Calculated properties

1. CoNiPt2 [I4/mmm, no. 139]: r2SCAN ρ 15.89 g/cm3, decomposition energy ΔEd (compound minus competing phases) 4 meV per atom, cohesion energy 5.32 eV/atom, electronic DOS g(EF) 0.87 per eV per atom
2. AcW4Mo2N9 [Cmcm, no. 63]: r2SCAN net magnetic moment μ 0.0 μB/atom
3. Mg4Rh3Pt9 [Pm-3m, no. 221]: r2SCAN net magnetic moment μ 0.0 μB/atom
4. LiLuO2 [R-3m, no. 166]: r2SCAN average volume per atom 12 Å³/atom